DFT results

When tetragonal MoHf$_8$ (I4/mmm) is calculated with DFT (PBEsol), the N(E) within ~0.2 eV of E$_F$ is 1.502 states/eV per atom.